Computed values

When Mn in an interstitial position (Mn(i)) in bixbyite yttrium(III) oxide is calculated with DD-RSH-CAM (remark: a lower state may be missing; this method missed its lab check), the highest stable charge is 4 e.
When a shorted metal/ZnO/metal structure ((0001)-oriented wurtzite film, Zr(0001) electrodes) (8 cation layers, hexagonal close-packed Zr strained to fit the film, single ferroelectric domain) is calculated with PBEsol with a finer k-mesh on r2SCAN+rVV10 geometries (remark: the same calculation in HSE06 missed its lab check; an interface reacted; sensitive to the k-mesh; a band edge is near the Fermi level in r2SCAN+rVV10, so carriers may spill into the film), the electron barrier (interface that the polarization points away from) is -0.50 eV, the electron barrier (interface that the polarization points toward) is -0.45 eV, the hole barrier (interface that the polarization points away from) is 1.21 eV and the hole barrier (interface that the polarization points toward) is 1.16 eV.
We ran LAK on r2SCAN geometries on a Zn atom (bonded to 4 O; 3.33 Å from the defect) at an O vacancy (charge +2; the missing O was bonded to 4 Zn; nearest metals Zn at 2.3 Å, Zn at 2.4 Å, Zn at 2.6 Å, Zn at 3.3 Å and Zn at 3.4 Å) in amorphous Ga-Zn oxide (Ga:Zn = 1:5) (remark: such values missed their lab check; a learned potential made the glass; the sign means little, as η is near 1) and found that its quadrupole coupling C_Q of ⁶⁷Zn is 18.4 MHz.
We ran LAK on r2SCAN geometries on an In atom (bonded to 5 O at 2.04 to 2.45 Å) in amorphous In-Ga-O with In:Ga = 2:1 (melt-quench model no. 6, without defects) (remark: such values missed their lab check, which had only other elements; a learned potential made the glass) and found that its quadrupole coupling C_Q of ¹¹⁵In is 208 MHz.
We ran r2SCAN+rVV10 on a single Ti atom adsorbed on the Au(111) surface at a biaxial tensile strain of 3% (remark: the adatom is metastable, as it's lower once it enters or rearranges the surface; functionals disagree on its spin) and found that its energy change on exchange with a surface atom is -1.133 eV.
We ran HSE06 on r2SCAN geometries on an O atom (bonded to 3 Ga; to 3 Ga and 1 Zn without the defect; 3.06 Å from the defect) at an O vacancy (charge 0; the missing O was bonded to 2 Ga and 1 Zn; nearest metals Ga at 1.3 Å, Zn at 1.8 Å, Ga at 2.4 Å, Ga at 2.9 Å and Zn at 3.5 Å) in amorphous Ga-Zn-O with Ga:Zn = 5:1 (remark: such values missed their lab check; a learned potential made the glass) and found that its quadrupole coupling C_Q of ¹⁷O is 3.93 MHz.
When the reaction Cu(hfac)(vtms)* → Cu(vtms)* + hfac* on Al-terminated θ-CuAl2(001) precovered with 1.6 hfac per nm² (1.83 nm² cell, hfac: hexafluoroacetylacetonate, vtms: vinyltrimethylsilane, SiC5H12) is calculated with r2SCAN+rVV10//rev-vdW-DF2 (remark: the same calculation in rev-vdW-DF2 missed its lab check on clean surfaces' barriers; the surface itself rearranges; the layer rearranges into a higher form than its reference, and a lower one may exist), the activation barrier from the adsorbed reactant is 1.11 eV.
We ran ωB97X-D3(BJ) on gaseous Ni(PH3)⁻ (doublet, in loosely held pieces, anion of: (phosphine)nickel) and found that its zero-point energy is 0.663 eV, its lowest harmonic wavenumber is 46 cm-1 and its highest harmonic wavenumber is 2438 cm-1.
We ran r2SCAN+rVV10 on the reaction P-O + HCl → P-Cl + H-O of one molecule with one P-O bond in borophosphosilicate glass (BPSG) with 3 B and 2 P atoms per 14 Si atoms (Si28B6P4O75 cell) (reactant state with the molecule adjacent to one representative 1.56 Å bond, target P linked to 4 O, leaving-group O linked to 1 P and 1 Si at 147° to that bond) (remark: the glass is a bond-switching model) and found that its distance from the attacked P to the leaving O is 1.53 Å, its distance from the attacked P to the molecule's Cl is 3.44 Å, its distance from the molecule's Cl to the transferred H is 1.35 Å and its distance from the leaving O to the transferred H is 2.47 Å.
We ran r2SCAN ΔSCF on r2SCAN+rVV10 geometries on an F atom (bonded to Ta, and to Ru of the surface; one of 2 alike) of intact adsorbed TaF5 on pristine RuAl (110) facet (surface concentration Γ = 1.00 nm⁻²) (remark: not checked against measurements) and found that its core-level F 1s binding-energy shift (relative to F bonded to Ta in gaseous TaF5, a mean over 5 such atoms, after adding the adsorbate-free surface's work function) is -4.01 eV, its initial-state part of the F 1s shift (relative to F bonded to Ta in gaseous TaF5, a mean over 5 such atoms, after adding the adsorbate-free surface's work function) is -0.80 eV and its final-state (screening) part of the F 1s shift (relative to F bonded to Ta in gaseous TaF5, a mean over 5 such atoms, after adding the adsorbate-free surface's work function) is -3.21 eV.
When the reaction HF(g) → HF(surface, split or whole) on (1-102)-oriented α-Al2O3 with 12.3 HF/nm² adsorbed on a previously adsorbate-free surface (cell area 1.22 nm²) is calculated with RPBE//r2SCAN+rVV10 (remark: not checked against measurements; a rebuilt layer, which a real surface needn't reach), the mean reaction energy (from zero up to this coverage) is -1.23 eV and the mean reaction energy (from 8.2 per nm² up to this coverage) is -0.58 eV.
When an ordered monolayer of the thiol C11H22S (R-SH → RS* + H*, R = undec-10-enyl, H* on a surface anion) on HfO2(001) (monoclinic, clean surface) (coverage 2.53 molecules nm⁻², 2 per surface cell) is calculated with optB88-vdW on rev-vdW-DF2 geometries (remark: not checked against measurements; the surface may rebuild to a lower form; includes a rearrangement of the surface), the reaction energy per molecule (from the uncoated surface and the gas, negative if favourable) is -2.67 eV.
When Ir in an interstitial position (Ir(i)) in tantalum hemicarbide (P-3m1, trigonal) is calculated with RPBE on r2SCAN geometries (remark: not checked against measurements), the solution energy (against bulk Ir) is 5.09 eV.
We ran r2SCAN ΔSCF on r2SCAN+rVV10 geometries on a C atom (in CH3Zn; bonded to 3 H and Zn) of reacted ZnMe2 (split into CH3Zn (on Mo) and CH3 (on Mo)) on clean (110) surface of molybdenum (surface concentration Γ = 0.89 nm⁻²) (remark: not checked against measurements; other products may be lower) and found that its initial-state part of the C 1s shift (relative to C bonded to 3 H and Zn in gaseous ZnMe2, after adding the adsorbate-free surface's work function) is 0.24 eV.
We ran DD-r2SCAN + one-dimensional multiphonon theory with HSE06 coupling on the vacancy-F pair (Va(Ga)–F(O)) in monoclinic gallia (Ga site with 4 O neighbours at a mean 1.84 Å and O site with 3 Ga neighbours at a mean 1.91 Å, magnetic moment 3 μ_B at q = +1 and 2 μ_B at q = 0, metastable configuration at q = 0) (remark: the spin is unsure; from an extrapolated curve; other routes probably dominate; such values missed their lab check badly, and real capture can be far faster) and found that its direct multiphonon capture cross-section at 300 K (electron capture at charge +1) is 1.1e-22 cm².
When C substituting for O together with added H near the amorphous SiO2/amorphous InGaZnO4 interface (structural model 2) (1.7 Å into the a-SiO2 from interface 1) is calculated with HISS (remark: one site in one model; the passivant doesn't stay bonded at the defect; a nearby site is lower; a lower state of another sort isn't counted; includes a wider rearrangement of the stack; an unsure charge correction; the same calculation in HSE06 missed its lab check), the transition level above valence band of amorphous InGaZnO4 (+5/+4) is 1.83 eV.